compound  symmetry  theory  remark  formation energy [eV atom⁻¹]
monoclinic CoPdSi$_2$  P2$_1$  mBEEF  doubtful: it includes the strain energy of another functional's geometry  -0.38
orthorhombic AlRu$_3$Ta  Cmcm  rev-vdW-DF2  doubtful: it includes the strain energy of another functional's geometry  -0.39
orthorhombic AlCuO$_4$Si  Imma  PBEsol+D3(BJ)  doubtful: it includes the strain energy of another functional's geometry  -2.20
trigonal CdMg$_2$Se$_4$Zn  P3m1  r2SCAN  -  -1.12